First-principles data

Task: estimate the r²SCAN result for substitutional Mg on the Zr site in monoclinic O2Zr (net magnetization 1 μB (q = -1), 0 μB (q = -2)) (remark: one charge is never the lowest (negative U); this method missed its lab check).
Answer: E(2-/-) - E_VBM 0.36 eV and E_CBM - E(2-/-) 3.79 eV

Q: What does r2SCAN+rVV10//rev-vdW-DF2 give for CHOH adsorbed on Al-terminated D023-ZrAl3(110) (remark: the same calculation in rev-vdW-DF2 missed its lab check)?
A: The energy of formation from CH4(g), H2O(g) and H2(g) is 1.82 eV.

Task: estimate the r²SCAN result for substitutional Sc on the Mo site in MoP (P-6m2, no. 187) (remark: not checked against measurements).
Answer: solution energy of Sc relative to bulk Sc and bulk Mo -0.67 eV

Q: What does LAK on r2SCAN geometries give for an O atom (bonded to 3 Ga; 3.01 Å from the defect) at an O vacancy holding one H (charge -1; as H on metal; the missing O was bonded to 4 Ga; nearest metals Ga at 1.4 Å, Ga at 1.8 Å, Ga at 2.3 Å, Ga at 2.5 Å and Ga at 3.3 Å) in amorphous In-Ga oxide (In:Ga = 1:5) (remark: such values missed their lab check; a learned potential made the glass; it may ionize in a larger cell; metals trap two of the electrons, and in HSE06 such forms are almost never as stable as charge +1)?
A: The ¹⁷O quadrupole coupling C_Q (eQV_zz/h) is 4.58 MHz.

Task: estimate the HSE result for O interstitial near the m-ZrO2(001)/a-SiO2 interface (3.6 Å into the monoclinic ZrO2 from interface 1, bonded to 1 O + 3 Zr at charge +2, bonded to 3 Zr at charge -2) (remark: one site in one model; its depth differs with its charge).
Answer: net spin polarization N↑ − N↓ in charge state +1 1 μ_B, minimum bond length at the O atom (O–O bond), charge state +1 1.334 Å, IAO-based partial atomic charge on O at total charge +1 -0.14 e and largest atomic Hirshfeld spin population, on O, charge state +1 0.53 μ_B

Task: estimate the PBEsol on rescaled RPBE geometries result for Br trapped at a vacancy in Co (Fm-3m) (ferromagnetic, Br next to 12 Co) (remark: not checked against measurements; the small cell strains the interstitial, raising its energy).
Answer: vacancy trapping energy of interstitial bromine neglecting zero-point energy (positive when trapping is favorable) 5.35 eV and Br–vacancy binding energy (relative to interstitial Br, positive for attraction, including RPBE zero-point energy) 5.38 eV

Task: estimate the PBEsol ΔSCF on r2SCAN+rVV10 geometries result for a C atom (bonded to H, N and C; C-N 1.34 Å, C-C 1.41 Å) of intact adsorbed pyrrole on bare Ge(100), with buckled dimers (p(2×2)) (coverage 0.78 per nm²) (remark: less sure, as electrons probably drifted into a level that the hole pulls down).
Answer: BE(C 1s) relative to E_vac of the surface prior to adsorption (single-line experimental calibration) 290.31 eV

Task: estimate the r²SCAN result for an added Ge atom in a-SiOCN (11% H) (0 charge state, average over supercells) (remark: not checked against measurements; the glass is a bond-switching model; a lower path may be missing).
Answer: overall barrier to travel 10 Å from the most stable position 2.74 eV

Task: estimate the rev-vdW-DF2 with HSE06 band edges result for Ca on Ga's site in Ga7AlAs8 (F-43m) (an ordered alloy, on the 24g site with 4 As neighbours at a mean 2.46 Å, with the pure elements as reservoirs) (remark: not checked against measurements).
Answer: energy of defect formation with the Fermi level at the gap centre 0.42 eV and stable charge state q at midgap E_F -1 e

Q: What does transition-state theory on RPBE//r2SCAN+rVV10 give for the etch step (*NH)(*O)SiF2 + HF(g) → (*O)SiF3···*NH2 (HF adding across the Si-N back bond; once the site has reacted with 1 HF) on amorphous Si2N2O with 1.7 NH2, 3.4 OH and 3.4 NH per nm² (at the Si that starts bonded to F at 1.58, F at 1.60, O at 1.62 and N at 1.68 Å, 1.18 nm² cell) (remark: r2SCAN+rVV10 missed its lab check on barriers; a higher saddle may lie on the way; its edge-sharing tetrahedra may be unusually reactive; one patch of a glass that a learned potential made; one site of one small amorphous model; the surface is metastable, as it has a lower form)?
A: The log10 k (k in s⁻¹, reaction from the adsorbed state, 25 °C) is -12.8, the log10 k (k in s⁻¹, reaction from the adsorbed state, 250 °C) is -2.1 and the log10 k (k in s⁻¹, reaction from the adsorbed state, 600 °C) is 3.7.

Q: What does HSE give for substitutional Ca on the Ga site next to substitutional As on the N site in wurtzite GaN (charge +2, spin 1/2, about C1 symmetry, nucleus: Ca with 6 N at 2.17 to 2.65 Å and 2 Ga at 2.55 to 2.66 Å, part of the defect, 2.76 Å from the atom with the most spin) (remark: the isotropic part lacks core polarization)?
A: The isotropic ⁴³Ca hyperfine coupling a is -4.34 MHz and the anisotropic ⁴³Ca hyperfine constant b (A∥ = a + 2b) is 0.27 MHz.

Task: estimate the ωB97M-V//ωB97X-D3(BJ) result for the gas-phase reaction HfCp2Cl2 + SiH(OSiH3)3 → HfHCpCl2 + Si(OSiH3)3(cyclo[CHCHCHCHCH]) (second reactant: a molecular model of a hydride; surface modeled: silica).
Answer: Eckart tunnelling factor κ at 100 °C for the highest TS 1, Eckart tunnelling factor κ at 200 °C for the highest TS 1, Eckart tunnelling factor κ at 300 °C for the highest TS 1 and Eckart tunnelling factor κ at 400 °C for the highest TS 1

Task: estimate the DD-RSH-CAM result for substitutional P on the Sb site in stibnite S3Sb2 (Wyckoff position 4c, coordinated by 6 S at an average distance of 2.84 Å).
Answer: P–S nearest-neighbour bond length for charge +2 1.98 Å, P off-site displacement, q = +2 1.76 Å, P–S nearest-neighbour bond length for charge 0 2.15 Å, P off-site displacement, q = 0 0.38 Å, P–S nearest-neighbour bond length for charge -2 2.13 Å and P off-site displacement, q = -2 1.27 Å

Task: estimate the rev-vdW-DF2 result for an ordered monolayer of C6H6O (R-OH → RO* + H*, R = phenyl, H* on a surface anion) on pristine (001) facet of monoclinic-phase WO3 (areal density 1.84 nm⁻², 1-molecule supercell) (remark: this kind of calculation missed its lab check; protons moved, so the layer isn't quite the equation's product).
Answer: monolayer height, measured from the uncoated surface's highest atom to the molecules' highest atom with H omitted 3.0 Å

Task: estimate the r2SCAN + one-dimensional multiphonon theory with HSE06 coupling result for the N vacancy in c-BN (net magnetization 1 μB (q = 0), 0 μB (q = -1)) (remark: a lower electronic state was found; other routes probably dominate; such values missed their lab check badly, and real capture can be far faster).
Answer: electron trapping cross-section at 300 K, direct multiphonon mechanism, trap charge 0 before capture 3.2e-18 cm²

Q: What does r2SCAN+rVV10 give for a surface O atom (bonded to 2 Hf; level with the adsorbate-free surface's top heavy atom) beside intact adsorbed iPrOH on bare monoclinic HfO2(001) (coverage 0.95 per nm²) (remark: the surface is metastable, as it has a lower form; at best metastable, as a reacted form is lower; a bond of the surface opens)?
A: The minimum bond distance r_min(O–Hf) is 1.94 Å and the maximum O–Hf bond length is 2.03 Å.

Task: estimate the HSE06 on r2SCAN geometries result for an O atom (bonded to 1 Ga and 3 Zn; 3.88 Å from the defect) at interstitial H (charge -1; as a hydroxyl; nearest metals Zn at 2.6 Å, Ga at 2.6 Å, Zn at 2.7 Å, Zn at 2.8 Å and Ga at 2.9 Å) in amorphous Ga-Zn oxide (Ga:Zn = 1:1) (remark: such values missed their lab check; a learned potential made the glass; metals trap two of the electrons).
Answer: ¹⁷O quadrupole coupling C_Q (eQV_zz/h) 2.20 MHz

Task: estimate the RPBE//rev-vdW-DF2 result for SiH4 on Ru/Si-terminated RuSi(110) (CsCl type) with 13.4 O/nm² precoverage (periodic surface cell of 0.97 square nanometres) (remark: the same calculation in rev-vdW-DF2 missed its lab check on clean surfaces; the surface itself rearranges; the layer rearranges into a lower form than its reference; it may split as it lands; an adsorbed state may be short-lived; may include a further rebuilding of the surface; it binds differently on the clean surface).
Answer: ΔE_ads relative to the clean surface (positive = weaker adsorption) 1.09 eV

Q: What does PBEsol ΔSCF on r2SCAN+rVV10 geometries give for a B atom (bonded to 3 C, and to O of the surface) of intact adsorbed BMe3 on Ir(111)-(2×2) with 0.25 ML of O in fcc sites (surface coverage 0.98 nm⁻²) (remark: not checked against measurements)?
A: The core-level B 1s binding-energy shift (relative to B bonded to 3 C in gaseous BMe3, after adding the adsorbate-free surface's work function) is -2.62 eV.

Q: What does r²SCAN give for beryllium-doped ZrO2 in the polar Pca2_1 phase, Be on 3.12% of cation sites with compensating V_O on 1.56% of O sites ((111) film with ε_xx = ε_yy = +2% in the film plane, one Zr31BeO63 SQS supercell, all polar units switched together via the tetragonal phase) (remark: the same calculation in r2SCAN+rVV10 missed its lab check; real films switch at far lower fields)?
A: The intrinsic coercive field for forward switching, from the steepest slope of the energy path is 16.3 MV/cm and the intrinsic coercive field from the maximum slope of the switching path, backward is 11.5 MV/cm.

Task: estimate the r²SCAN result for a Ti vacancy in a stack of monoclinic HfO2(010) between TiN(001) electrodes with 7.5 more O per nm² (depth in electrode 4.4 Å (from interface 1), coordination 6 N, sheet density 9.4×10¹³ cm⁻²) (remark: one site in one model).
Answer: shortest N···N distance across the vacancy site 2.97 Å

Q: What does optB86b-vdW give for SnSSe over SnSe2 (S, Sn and Se planes from the bottom up) at the AbC AbC/AbC BcA midpoint stacking (anion positions in capital letters, lowest plane first, strained to remove the lattice mismatch) (remark: not checked against measurements)?
A: The Δφ (electrostatic potential in vacuum, above minus below) is 237.7 mV.

Q: What does PW6B95-D3(BJ)//ωB97X-D3(BJ) give for the reactant complex of the gas-phase abstraction Rh(EtCp)(CO)2 + Br → Rh(cyclo[C(CHCH3)CHCHCHCH])(CO)2 + HBr (doublet spin state) (remark: not checked against measurements)?
A: The enthalpy minus the summed enthalpies of the isolated reactants, all at 298 K is -114.7 kJ/mol.

Task: estimate the harmonic transition-state theory on r2SCAN+rVV10//rev-vdW-DF2 result for the reaction Rh(Cp)* → Rh(cyclo[CCHCHCHCH])* + H* on Al/Rh-terminated RhAl(110) precovered with 2.0 Al(CH3) per nm² (periodic surface cell of 1.01 square nanometres) (remark: the same calculation in rev-vdW-DF2 missed its lab check on clean surfaces' barriers).
Answer: log10 of the forward rate coefficient in s⁻¹ at 200 °C 2.2, log10 of the forward rate coefficient in s⁻¹ at 300 °C 4.1 and log10 of the forward rate coefficient in s⁻¹ at 400 °C 5.4

Q: What does r2SCAN molecular dynamics give for one impact of a neutral 50 eV Ar atom on bare α-quartz SiO2(0001) with surface bonds closed into ≡Si–O–Si≡ bridges (normal incidence, impact parameters 1.66 Å to top-layer O and 1.59 Å to O at depth 0.2 Å, slab at 0 K, depth measured from the topmost host atom, positive inward) (remark: the total energy wasn't well conserved; one trajectory, not a mean)?
A: The kinetic energy of the projectile at t = 28.4 fs is 34.13 eV, the kinetic energy of the projectile at t = 33.5 fs is 34.40 eV, the kinetic energy of the projectile at t = 44.2 fs is 20.38 eV, the kinetic energy of the projectile at t = 51.6 fs is 10.40 eV, the kinetic energy of the projectile at t = 177.1 fs is 0.04 eV and the kinetic energy of the projectile at t = 382.2 fs is 0.12 eV.

Q: What does r²SCAN give for an added Mo atom in a-SrTiO3 (charge state +1, E_F at midgap, averaged over the lowest-energy site of each cell) (remark: not checked against measurements; a learned potential made the glass)?
A: The E_sol vs. bulk Mo is 1.61 eV and the insertion energy relative to an isolated Mo atom is -4.01 eV.

Q: What does ωB97X-D3(BJ) give for the transition state of the gas-phase ligand exchange Rh(Me-amd)(CO)2 + SiH2Cl2 → RhCl(CO)2 + SiH2ClN(C(CH3)(NCH3))(CH3) (singlet path; Me-amd: N,N'-dimethylacetamidinate)?
A: The length of the developing silicon–nitrogen bond is 1.88 Å and the Mayer bond order of the incipient Si···N bond is 0.68.

Q: What does GGA-PBEsol give for the band of the bend of OH bonded to three Al (the higher in wavenumber of 2 such; one mode per cell) at the reacting site after the step O-SiMe3* + AlMe3 → O-AlMe2* + SiMe4 (earlier: SiMe3(NMe2) binds at O-H and loses NMe2 as HNMe2) on hydroxylated α-Al2O3(0001), with 15.3 bridging OH per nm² (1.4 nm² cell) (remark: not checked against measurements; the product may have lower forms)?
A: The surface-normal component of the infrared intensity per cell is 27 km/mol.

Q: What does PBEsol ΔSCF on r2SCAN+rVV10 geometries give for a C atom (in C2H6N; bonded to 3 H and N; one of 2 alike) of the adsorbed product of the step Ti(NMe2)4 → Ti(NMe2)3* + NMe2* on W(110), with half a layer of O in threefold hollows (2×1) (coverage 0.88 per nm²) (remark: its lab check passed, but had no case like this; the product may have lower forms)?
A: The C 1s core-level binding energy (CLBE, Fermi-level reference, aligned to one measured peak) is 285.23 eV.

Q: What does r2SCAN+rVV10 give for a neutral Sb atom on N's site in AlN(000-1) under H coverage (H on three of every four top atoms, 1.00 nm² cell) (remark: includes a rearrangement of the surface)?
A: The change in the cell's outward dipole (with Sb in the top atomic layer (a covered site), from the slab with Sb in the fifth atomic layer) is -0.44 e Å, the change in the cell's outward dipole (with Sb in the top atomic layer (a threefold site), from the slab with Sb in the fifth atomic layer) is -0.59 e Å and the change in the cell's outward dipole (with Sb in the third atomic layer, from the slab with Sb in the fifth atomic layer) is -0.26 e Å.

Q: What does G0W0@ωB97X-D3(BJ)//ωB97X-D3(BJ) give for gaseous Si(NH2)(NMe2)2 (name: amidobis(dimethylamido)silicon) (remark: not checked against measurements)?
A: The binding energy of occupied level 7, counted from the highest, with levels of like energy grouped is 12.2 eV, the binding energy of occupied level 8, counted from the highest, with levels of like energy grouped is 12.7 eV, the binding energy of occupied level 9, counted from the highest, with levels of like energy grouped is 13.0 eV, the binding energy of occupied level 10, counted from the highest, with levels of like energy grouped is 13.7 eV, the binding energy of occupied level 11, counted from the highest, with levels of like energy grouped is 14.6 eV and the binding energy of occupied level 12, counted from the highest, with levels of like energy grouped is 15.0 eV.

Q: What does HISS give for an O vacancy near the interface of SiO2 on Si(110) (2.6 Å into the amorphous SiO2 from interface 1, total charge 0, reaction: Si-Si + H2 → Si-H + H-Si) (remark: one path at one site in one model; may include a change elsewhere in the stack; not checked against measurements)?
A: The initial-state energy on the reaction path, measured from the bare neutral site and isolated H2 is 0.08 eV, the energy of the transition state with respect to the neutral site plus free H2 is 2.38 eV and the formation energy of the final state from the neutral site and gas-phase H2 is -0.89 eV.